{"formula": "α-cristobalite SiO2(101) with 4.9 single silanols per nm²", "case": "band of the bend of OH bonded to Ga and Si (one mode per cell) at the reacting site before the step Ga-O-H* + HfCl4 → Ga-O-HfCl3* + HCl (earlier: GaMe3 binds at O-H and loses Me as CH4, then H2O replaces the grafted group's Me with OH, releasing CH4 (twice)), 1.6 nm² cell", "xc": "DFT (PBEsol)", "remark": "not checked against measurements; another conformer than in r2SCAN+rVV10", "infrared intensity (per cell, field normal to the surface) [km/mol]": 78}
{"formula": "H-terminated Si(110) (apart from the reaction site)", "case": "band of the Ge-P stretch of PH2 bonded to Ge (one mode per cell) at the reacting site after the step PH3(g) → PH2* + H* (at two bonded surface atoms (bare Ge and bare Ge)), supercell cross-section 1.3 nm²", "xc": "DFT (PBEsol)", "remark": "not checked against measurements; the product may have lower forms", "infrared intensity (per cell, field normal to the surface) [km/mol]": 0.7}
{"formula": "amorphous Si3N4 with 4.3 NH2/nm² and 4.3 NH/nm²", "case": "band of the rock of CH3 bonded to Si (the 3rd highest in wavenumber of 4 such; one mode per cell) at the reacting site after the step N-H* + SiMe3(NMe2) → N-SiMe3* + HNMe2, supercell cross-section 1.2 nm²", "xc": "DFT (PBEsol)", "remark": "not checked against measurements; one small patch, and a learned potential made the glass; the product may have lower forms", "infrared intensity (per cell, field normal to the surface) [km/mol]": 1.7}
{"formula": "InGaZnO4 (amorphous, surface OH: 6.9 nm⁻²)", "case": "band of the bend of OH bonded to two Zn (one mode per cell) at the reacting site before the step O-H* + TiCl4 → O-TiCl3* + HCl, supercell cross-section 1.2 nm²", "xc": "DFT (PBEsol)", "remark": "not checked against measurements; one small patch, and a learned potential made the glass", "infrared intensity (per cell, field normal to the surface) [km/mol]": 0.1}
{"formula": "Al2O3 (amorphous, surface OH: 7.2 nm⁻²)", "case": "band of the Al-O stretch of OH bonded to Al (mixed with the motion of the slab's own bonds; bend of OH bonded to Al; the lower in wavenumber of 2 such; one mode per cell) at the reacting site before the step O-H* + HfCl4 → O-HfCl3* + HCl, supercell cross-section 1.1 nm²", "xc": "DFT (PBEsol)", "remark": "not checked against measurements; one small patch, and a learned potential made the glass; other bonds also changed, which the equation doesn't show; less sure, as it couples to atoms that were held", "infrared intensity (per cell, field normal to the surface) [km/mol]": 1.6}
{"formula": "bare InAs(110) surface with no adsorbates", "case": "band of the symmetric C-H stretch of CH3 bonded to N (one mode per cell) at the reacting site after the step SiMe3(NMe2) → SiMe3* + NMe2*, supercell cross-section 1.6 nm²", "xc": "DFT (PBEsol)", "remark": "not checked against measurements; the product may have lower forms; rough, from few k-points", "infrared intensity (per cell, summed over both in-plane directions) [km/mol]": 700}
{"formula": "bare (111)-oriented Ir", "case": "band of the symmetric C-H stretch of CH3 bonded to Al (one mode per cell) at the reacting site before the step Cl* + AlMe2* → AlMe2Cl (earlier: AlMe2Cl monomer dissociates at its bond to Cl), supercell cross-section 1.0 nm²", "xc": "rev-vdW-DF2", "remark": "not checked against measurements", "infrared intensity (per cell, field normal to the surface) [km/mol]": 3.1}
{"formula": "bare AlN(10-10)", "case": "band of the antisymmetric Al-N stretch of N bonded to three Al and Si (mixed with the skeletal bend at Al bonded to four N; the higher in wavenumber of 2 such; 2 modes per cell) at the reacting site after the step SiMe3(NMe2) → SiMe3* + NMe2*, 0.9 nm² cell", "xc": "DFT (PBEsol)", "remark": "not checked against measurements; the product may have lower forms; rough, from few k-points", "infrared intensity (per cell, summed over both in-plane directions) [km/mol]": 500}
{"formula": "(2×2)-O/Ru(0001), 0.25 ML in hcp hollow sites", "case": "band of the rock of CH3 bonded to N (the highest in wavenumber of 3 such; one mode per cell) at the reacting site after the step SiMe3(NMe2) → SiMe3* + NMe2*, supercell cross-section 1.0 nm²", "xc": "rev-vdW-DF2", "remark": "not checked against measurements; the product may have lower forms", "infrared intensity (per cell, field normal to the surface) [km/mol]": 1.1}
{"formula": "zincblende ZnS(110) surface with one H2S adsorbed per surface Zn atom and 1/3 of the molecules dissociated to SH + H", "case": "band of the torsion of SH2 bonded to Zn (one mode per cell) at the reacting site before the step S-H* + HfCl4 → S-HfCl3* + HCl, supercell cross-section 1.2 nm²", "xc": "rev-vdW-DF2", "remark": "not checked against measurements", "infrared intensity (per cell, field normal to the surface) [km/mol]": 2.9}
{"formula": "bare (0001)-oriented Co", "case": "band of the bend of NH bonded to C and two Co (mixed with the bend of CH bonded to two C; C-C stretch of CH bonded to two C; the 2nd highest in wavenumber of 3 such; one mode per cell) at the reacting site after the step aniline → NHPh* + H* (aniline dissociates at a bond to H), supercell cross-section 0.8 nm²", "xc": "rev-vdW-DF2", "remark": "not checked against measurements; the product may have lower forms", "infrared intensity (per cell, field normal to the surface) [km/mol]": 1.8}
{"formula": "SH/H-terminated Ge(100)-(2×1) (one of each per dimer, all SH on the same side of the dimer row)", "case": "band of the Mo-S stretch of S bonded to Ge and Mo (one mode per cell) at the reacting site after the step S-H* + MoO2Cl2 → S-MoO2Cl* + HCl, supercell cross-section 1.3 nm²", "xc": "rev-vdW-DF2", "remark": "not checked against measurements; the product may have lower forms", "infrared intensity (per cell, field normal to the surface) [km/mol]": 0.2}